Formula	Symmetry	System	Theory	Remark	net magnetization [μ_B/atom]	expt.
TiSi2C2Sn	P3m1	-	rev-vdW-DF2	-	0.03	-
NiCoHfSi₂	I4̄m2, no. 119	-	r²SCAN	-	0.22	-
MoBaP₂O₈	C2/m, no. 12	uniaxially strained by +2% along [001], zero transverse strain	PBEsol	-	0.17	-
AuCoFeCu	Pmm2, no. 25	ε_biax = +1.6% in the (001) plane, all other strains zero	PBE	-	1.17	-
WV₃O₈	P1, no. 1	-	HSE03	-	0.42	-
BaFe2HfO6	P4/mmm	-	PBEsol	doubtful	0.43	-
Co3Ni3Cd2C2	P4mm	-	PBE	-	0.06	-
CrKO₂	C2/m, no. 12	-	PBE	-	0.00	-
CrCuLa₄O₈	P4/mmm, no. 123	-	r²SCAN	-	0.00	-
NiSr₂B₆O₁₂	R3̄, no. 148	-	PBE+U	-	0.10	-
AlMn₂O₅	Cmcm, no. 63	-	PBE+U	-	0.88	-
ZrV2SSe5	P3m1	-3.6% biaxial strain in the (0001) plane	r²SCAN	-	0.23	-
Fe	Im-3m	started as Fmmm	TPSS	-	2.16	saturation moment per atom = 2.2 μB (bulk)
ErS	Fm3̄m, no. 225	-	r²SCAN	not the ground state	1.21	-
MnLi₂F₅	C2/c, no. 15	-	r²SCAN	-	0.00	-
TaNiAs	Pnma	-	PBE	-	0.00	-
Ni₈CoFe₃	P2/m, no. 10	ε_biax = +3% in the (010) plane, all other strains zero	LDA	-	1.23	-
Al₂Co	P3̄m1, no. 164	under 4 GPa	LDA	-	0.05	-
VTiHf₂O₈	Cm, no. 8	ε_biax = +2% in the (100) plane, all other strains zero	PBEsol	-	0.08	-
Zn₃NiRbF₉	P6̄c2, no. 188	-	r²SCAN	-	0.14	-
V₃Ca₂KO₁₀	P4/mmm, no. 123	-	PBE+U	-	0.00	-
Sr2MnVO5	Ima2	-	r²SCAN	-	0.67	-
PtVTe₄	P2/m, no. 10	-3% (001) biaxial strain	LDA	-	0.26	-
TaRuBa₂O₆	Fm3̄m, no. 225	+1% [001] uniaxial strain	PBEsol	-	0.10	-